Simulation summary

* KLaNbMoO6 (space group P21): r2SCAN largest atomic magnetic moment 1.26 Bohr magnetons, magnetic polarization J 0.01 T, absolute spin polarisation at the Fermi level 60 %
* SmAg₃In₂ (space group R3m): r2SCAN ΔHf -0.2 eV per atom